{"formula": "thermal ALD of Mo5Si3 on Si-terminated Mo5Si3(110) using MoF5 and then SiH3Cl", "case": "doses: 10 Pa for 2 s then 100 Pa for 10 s, with 5 s purges", "xc": "a mean-field microkinetic model on optB88-vdW//rev-vdW-DF2 (worse than guessing on published processes)", "remark": "this model missed its lab check; growth from the precursor alone may be false; some by-products' volatility is assumed; saturation is unsure, as dense layers rebuild the surface; no growth of Mo5Si3; that may be false, as this functional puts deposition too far uphill; the amount may depend on the film's assumed reach; a gap in growth may be false, as a full layer can jam in the model", "net Mo growth per cycle (300 °C) [atoms/nm²]": 0.034, "net Si growth per cycle (300 °C) [atoms/nm²]": 0.067}
{"formula": "Mo(EtBz)2/N2H4 thermal ALD process for Mo on Mo(321)", "case": "doses: 10 Pa for 2 s then 100 Pa for 10 s, with 5 s purges, PhEt: ethylbenzene", "xc": "a mean-field microkinetic model on optB88-vdW//rev-vdW-DF2 (worse than guessing on published processes)", "remark": "this model missed its lab check; every site acts as a step edge in the model; the precursor already loosens a ligand as it lands; the model has no sink for the precursor's carbon, so any that stays limits growth; saturation is unsure, as dense layers rebuild the surface; self-limited growth, with solid MoC favoured; the precursor alone deposits more if its residues can form a compound", "net Mo growth per cycle (400 °C) [atoms/nm²]": 14}
{"formula": "thermal ALD of MoSi2 on Mo/Si-terminated tetragonal MoSi2(110) from Mo(N(CH3)2)4, then SiHCl3, then H2", "case": "doses: 10 Pa for 2 s then 100 Pa for 10 s then 100 Pa for 10 s, with 5 s purges", "xc": "a mean-field microkinetic model on rev-vdW-DF2 (worse than guessing on published processes)", "remark": "this model missed its lab check; growth from the precursor alone may be false; the model has no sink for the precursor's carbon, so any that stays limits growth; some by-products' volatility is assumed; no growth of MoSi2, with solid Si3N4 favoured; that may be false, as this functional puts deposition too far uphill", "net Mo growth per cycle (100 °C) [atoms/nm²]": 0.00, "net Si growth per cycle (100 °C) [atoms/nm²]": 0.00, "net Mo growth per cycle (200 °C) [atoms/nm²]": 0.14, "net Si growth per cycle (200 °C) [atoms/nm²]": 0.28}
{"formula": "thermal MoO2Br2/N2H4 ALD of Mo2N on β-Mo2N(001) with Mo/N termination", "case": "doses: 10 Pa for 2 s then 100 Pa for 10 s, with 5 s purges", "xc": "a mean-field microkinetic model on r2SCAN+rVV10//rev-vdW-DF2 (worse than guessing on published processes)", "remark": "this model missed its lab check; the model lacks some of a nitride's states, so a lack of growth may be false; saturation is unsure, as dense layers rebuild the surface; no growth of Mo2N; that may be false, as this functional puts deposition too far uphill", "net Mo growth per cycle (400 °C) [atoms/nm²]": 0.15, "net N growth per cycle (400 °C) [atoms/nm²]": 0.15}